First-principles data

In experiments on MgGa2O4 (partly inverse spinel, Fd-3m) at ambient pressure, a = 8.28 Å (inversion parameter 0.33). In experiments on MgGa2O4 (spinel, Fd-3m) at ambient pressure, the density is 5.298 g/cm³ (X-ray density). DFT-PBEsol predicts that spinel MgGa2O4 (space group Fd-3m) (6 GPa) has a cell parameter a of 8.277 Å, a ρ_calc of 5.335 g/cc, a mean nearest-neighbour (NN) spacing of 1.957 Å, a minimum first-shell distance around Mg of 1.945 Å, a longest Mg–X distance (X = first-shell neighbor) of 1.945 Å and a relative volume variation of -3.123 %.

DFT-PBEsol gives Ti3VO8 (space group Cm) (+1% biaxial strain in the (001) plane) a longest V–X distance (X = first-shell neighbor) of 2.098 Å and a lattice strain Δd/d0 of the (001) planes of -0.767 %.